Pd2In3 in P-3m1, Nb substituting for Pd, 1 in 12 by PET-OMAD-S (machine-learned potential) -> energy of substitution 2.5 eV
stannite-type Cu2HgSnTe4, substitutional Pb impurity at the Sn site, 1 in 4 by r2SCAN -> energy of substitution 0.3 eV
BIr in P6_3/mmc, no. 194, substitutional O impurity at the B site, 1 in 16 by PBEsol -> energy of substitution 1.9 eV
L10 CoPt in P4/mmm, no. 123, substitutional Au impurity at the Co site, 1 in 16 by r2SCAN (remark: doubtful: the cells may be in different spin or electronic states, so their differences needn't come from the stated change) -> energy of substitution 0.7 eV
NiAs-type AlP in P6_3/mmc, no. 194, substitutional Sn impurity at the Al site, 1 in 36 by HSE06 -> energy of substitution 1.6 eV
Ge2LaMgPt in I-4m2, no. 119, substitutional Au impurity at the Pt site, 1 in 5 by PBEsol -> energy of substitution 0.7 eV
Cd4HgS7Zn2 in Cm, no. 8, substitutional Sb impurity at the S site (site 3 of 7), 1 in 21 by HSE06 (remark: doubtful: it includes the strain energy of another functional's geometry) -> energy of substitution 2.8 eV
Si in Ia-3, Ru substituting for Si, 1 in 64 by PBEsol -> energy of substitution 0.1 eV
Nb4Ta3 in I4/mmm, no. 139, substitutional Zr impurity at the Ta site (site 1 of 2), 1 in 15 by PBEsol -> energy of substitution 0.3 eV
NbTa2W3 in C2/m, no. 12, substitutional Mo impurity at the Ta site (site 2 of 3), 1 in 12 by HSE06 -> energy of substitution -0.1 eV
ordered In0.5Ga0.5Sb in C222, no. 21, substitutional Cd impurity at the In site, 1 in 8 by PBEsol -> energy of substitution 0.1 eV
B2BaIr2 in I4/mmm, no. 139, substitutional C impurity at the B site, 1 in 10 by r2SCAN -> energy of substitution 1.8 eV
Al2La2Pd in C2/m, no. 12, substitutional Ga impurity at the Al site (4-fold site), 1 in 12 by HSE06 -> energy of substitution -0.2 eV
CuGa2InO4 in P-1, no. 2, substitutional N impurity at the O site (site 2 of 4), 1 in 16 by MACE-MPA-0 (machine-learned potential) -> energy of substitution 3.2 eV
AuNiY in P2_1/c, no. 14, substitutional In impurity at the Au site, 1 in 8 by LDA (remark: doubtful: it includes the strain energy of another functional's geometry) -> energy of substitution 0.4 eV
graphite (C) in P63/mmc, Al substituting for C (site 1 of 2), 1 in 48 by rVV10 (remark: doubtful: the cell's symmetry or starting geometry may have kept it from a lower structure) -> energy of substitution 6.9 eV
PdAuSn in I4mm, Cd substituting for Au, 1 in 9 by HSE06 -> energy of substitution 0.0 eV
AgIrMo5Ti in Pmm2, no. 25, substitutional Mg impurity at the Ag site, 1 in 4 by r2SCAN -> energy of substitution -0.5 eV
Al2Te4Zn in P-42m, no. 111, substitutional Ga impurity at the Al site, 1 in 8 by r2SCAN+rVV10 (remark: doubtful: it includes the strain energy of another functional's geometry) -> energy of substitution 0.4 eV
AgC4NH3I in P-1, no. 2, substitutional Ga impurity at the C site (site 3 of 4), 1 in 16 by SCAN+rVV10 (remark: doubtful: it includes the strain energy of another functional's geometry) -> energy of substitution 2.3 eV
chalcopyrite CdGeP2 in I-42d, Sn substituting for Ge, 1 in 8 by PBEsol+D3(BJ) (remark: doubtful: it includes the strain energy of another functional's geometry) -> energy of substitution 0.1 eV
ordered K0.5Na0.5SrCl3 in R3, no. 146, substitutional Rb impurity at the K site, 1 in 4 by r2SCAN+SOC (remark: doubtful: it includes the strain energy of another functional's geometry) -> energy of substitution 0.1 eV
Pt2SSe in P-4m2, Sb substituting for S, 1 in 8 by r2SCAN -> energy of substitution 1.9 eV
TiNb2C2 in C2/c, Ag substituting for Ti, 1 in 6 by vdW-DF (remark: doubtful: it includes the strain energy of another functional's geometry) -> energy of substitution 4.1 eV